First-principles data

Silicon-site copper in α-quartz SiO<sub>2</sub> (charge +1, spin 2, about C2 symmetry, nucleus: O with 2 Si at 1.61 to 1.62 Å, 4.01 Å from the atom with the most spin, mean of 2 alike) was studied in r2SCAN on HSE06 geometries (remark: a lower, rearranged state exists), where its quadrupole coupling eQVzz/h of ¹⁷O equals -4.87 MHz and its net spin on the atom (in its Voronoi cell) equals 0.043 electrons.